SrAg2 (Imma) was studied in DFT (PBE), where its formation energy equals -0.3 eV/atom. Within HSE06@PBE, HfO2 (Pca21) is found to have a calculated band gap Eg of 6.3 eV. Measurements on HfO2 (phase not stated) find a band gap of 5.8 eV (approximate). The (100) surface of TlGaTe2 (I4/mcm) (4.2 Å film) was studied in r2SCAN meta-GGA, where its IP equals 5.4 eV. A thin (001)-oriented layer of Cu (about 11 Å thick, with Al for the outermost Cu) was studied in DFT (PBE), where its nearest-neighbor distance averaged over all atoms equals 2.568 angstrom, its vertical distance between the top and bottom atoms equals 9.383 angstrom and its distance from a substituent to the closest unsubstituted atom of the slab equals 2.659 angstrom. Within GFN1-xTB (tight binding), a neutral Si vacancy (next to 4 C) in GeSi3C3Sn (P3m1) (32-atom cell) is found to have an electronic DOS in a window of about ±0.4 eV centered on the Fermi energy of 0.204 states/eV per atom. Within DFT (PBE), the (110) surface plane of ordered Sc0.25In0.25Al0.5N (Imma) (10.8 Å film) (remark: doubtful: it includes the strain energy of another functional's geometry) is found to have a surface energy of 0.9 J/m². Within revPBE, P substituting for O (site 1 of 3) in Ta2O5 (C2/m) (20% P) is found to have a total spin magnetic moment of the cell of 0.957 μB and a max. atomic spin moment ms of 0.763 μB. In3AlO6 (R3) was studied in DFT (PBEsol), where its formation energy equals -2.0 eV/atom. A 2D form of In6Se5S (Cm) (2 layers) was studied in vdW-DF-cx (remark: doubtful), where its E_vac − E_CBM equals 4.6 eV. Tin replacing aluminum (site 2 of 2) in ordered In0.125Ga0.25Al0.625N (P-42m) (1 in 10) was studied in PBE+D3 (remark: doubtful: it includes the strain energy of another functional's geometry), where its substitution energy equals 5.2 eV. The (100) surface plane of hafnium zirconium nitride (Hf5ZrN6) (C2/m) (4.8 Å film) was studied in PET-OMAD-S (machine-learned potential), where its surface energy equals 3.0 J/m². Within DFT (PBE), the (010) surface plane of Si4C3Ge (Cm) (6.4 Å film) is found to have an E_vac − E_CBM of 4.2 eV. Within SevenNet-0 (machine-learned potential), hafnium zirconium nitride (HfZr2N3) (P-3m1) is found to have a formation energy of -1.7 eV/atom. The (100) surface plane of ordered W0.5Mo0.5 (Cmmm) (9.4 Å film) was studied in rev-vdW-DF2, where its electronic DOS in a window of about ±0.2 eV centered on the Fermi energy equals 1.208 states/eV per atom. silver selenide (AgSe) (F-43m) was studied in r2SCAN+D3(BJ), where its electronic DOS in a window of about ±0.2 eV centered on the Fermi energy equals 0.866 states/eV per atom and its mean Fermi speed equals 5.188 10⁵ m/s. Within DFT (PBEsol), hafnium niobium titanium oxide (HfNbTi2O8) (P1) (remark: doubtful) is found to have an electronic DOS in a window of about ±0.4 eV centered on the Fermi energy of 0.296 states/eV per atom. Within DFT-LDA, NbWS4 (Pm) is found to have an electronic DOS in a window of about ±0.2 eV centered on the Fermi energy of 0.444 states/eV per atom. ordered PbZr0.5Ti0.5O3 (I4mm) was studied in HSE06 hybrid DFT, where its calculated widest gap in the density of states around EF equals 3.437 eV and its calculated energy gap between occupied and unoccupied states equals 3.437 eV. Within r2SCAN meta-GGA, Na2HgO2 (I4/mmm) is found to have a calculated band gap Eg of 2.1 eV. Within MACE-MPA-0 (machine-learned potential), the (11-20) surface plane of HfNbCN (R3m) (4.8 Å film) is found to have a surface energy of 2.7 J/m². The (010) surface plane of platinum nickel silicide (PtNiSi2) (Pmc2_1) (17.6 Å film) was studied in r2SCAN meta-GGA, where its surface energy equals 2.2 J/m². Within MACE-MPA-0 (machine-learned potential), the (110) surface plane of intermetallic TaWMo (I4mm) (9.0 Å film) is found to have a surface energy of 2.9 J/m². Cd4HgTe5 (R3m) was studied in DFT (PBEsol), where its mean atomic volume equals 34 Å³/atom. Pb substituting for In (site 2 of 3) in In3Al2N5 (R3m) (1 in 12) was studied in MACE-MPA-0 (machine-learned potential), where its substitution energy equals 1.5 eV.